gas-phase dissociative ionization e⁻ + GeMe2(iPr) → GeMe(iPr)⁺ + CH3 + 2 e⁻ by PBE0-D3(BJ)//ωB97X-D3(BJ) (remark: not checked against measurements) -> thermochemical threshold energy at 0 K 9.55 eV
the gas-phase ion-pair formation e⁻ + GeHBr → GeH⁺ + Br⁻ + e⁻ by ωB97M-V//ωB97X-D3(BJ) (remark: not checked against measurements) -> thermochemical threshold energy at 0 K 7.82 eV
the gas-phase dissociative ionization e⁻ + SbCl5 → SbCl4⁺ + Cl + 2 e⁻ by CCSD(T)//ωB97X-D3(BJ) (remark: not checked against measurements) -> thermochemical threshold energy at 0 K 10.57 eV
gas-phase dissociative electron attachment e⁻ + GeMe3(OtBu) → GeMe3⁻ + OtBu by B2GP-PLYP-D3(BJ)//ωB97X-D3(BJ) (remark: not checked against measurements) -> thermochemical threshold energy at 0 K 2.95 eV
gas-phase dissociative ionization e⁻ + GaMe3(PH3) → GaMe3⁺ + PH3 + 2 e⁻ by r2SCAN-D4//ωB97X-D3(BJ) (remark: not checked against measurements) -> thermochemical threshold energy at 0 K 8.68 eV
dissociative electron attachment to gas-phase CrO2Br yielding CrO2⁻ + Br by PBE0-D3(BJ)//ωB97X-D3(BJ) (remark: not checked against measurements) -> thermochemical threshold energy at 0 K 0.42 eV
electron-impact ion-pair formation from gas-phase TiF(NH2) yielding TiF⁺ and NH2⁻ by B2GP-PLYP-D3(BJ)//ωB97X-D3(BJ) (remark: not checked against measurements) -> thermochemical threshold energy at 0 K 10.29 eV
gas-phase electron-impact dissociative ionization H3PO4 + e⁻ → OH⁺ + PO(OH)2 + 2e⁻, parent molecule: phosphoric acid by ωB97M-V//ωB97X-D3(BJ) (remark: not checked against measurements) -> thermochemical threshold energy at 0 K 18.16 eV
gas-phase dissociative electron attachment e⁻ + HfCpF → HfCp + F⁻ by B2GP-PLYP-D3(BJ)//ωB97X-D3(BJ) (remark: not checked against measurements; spin-contaminated) -> thermochemical threshold energy at 0 K 3.60 eV
gas-phase dissociative electron attachment e⁻ + CF3CF=CH2 → CF3⁻ + CH2=CF, parent molecule: 2,3,3,3-tetrafluoropropene by PBE0-D3(BJ)//ωB97X-D3(BJ) (remark: not checked against measurements) -> thermochemical threshold energy at 0 K 2.89 eV
gas-phase electron-impact dissociative ionization e + Ir(OH)2 → Ir(OH)⁺ + OH + 2e by PBE0-D3(BJ)//ωB97X-D3(BJ) (remark: not checked against measurements; a ground state's spin is unsure) -> thermochemical threshold energy at 0 K 12.58 eV
the gas-phase dissociative ionization e⁻ + AlH(nPr) → Al(nPr) + H⁺ + 2 e⁻ by B2GP-PLYP-D3(BJ)//ωB97X-D3(BJ) (remark: not checked against measurements) -> thermochemical threshold energy at 0 K 15.57 eV
the gas-phase dissociative electron attachment e⁻ + AlH(NH2)2 → Al(NH2)2⁻ + H by r2SCAN-D4//ωB97X-D3(BJ) (remark: not checked against measurements) -> thermochemical threshold energy at 0 K 2.67 eV
the gas-phase dissociative ionization e⁻ + GaBr3(PMe3) → GaBr2(PMe3) + Br⁺ + 2 e⁻ by B2GP-PLYP-D3(BJ)//ωB97X-D3(BJ) (remark: not checked against measurements) -> thermochemical threshold energy at 0 K 15.58 eV
gas-phase electron-impact dissociative ionization N2H + e⁻ → N⁺ + NH + 2e⁻, parent molecule: diazenyl radical by r2SCAN-D4//ωB97X-D3(BJ) (remark: not checked against measurements; the neutral has a lower form) -> thermochemical threshold energy at 0 K 20.70 eV
loss of Br⁻ from AlBr3 on gas-phase electron attachment to leave neutral AlBr2 by B2GP-PLYP-D3(BJ)//ωB97X-D3(BJ) (remark: not checked against measurements) -> thermochemical threshold energy at 0 K 0.91 eV